DFT results

crystal; space group; functional; bulk modulus [GPa]
Ag2Ca3Ga; P4/mmm, #123; HSE06 hybrid DFT; 36
Ge2Ti2Y; I4/mmm, #139; PET-OMat-S (machine-learned potential); 95
TiVSi2; Pmc21; DFT (PBEsol); 171
Pb3ZnSeTe3; Cm; DFT (PBEsol); 29
Li6SnZr; Amm2, #38; DFT (PBEsol); 29
SnGeSeTe; R3m; PET-OMAD-S (machine-learned potential); 39
AgCd2InS4; I-42m; DFT-LDA; 66
Al4P4SZn; R3m, #160; DFT (PBEsol); 84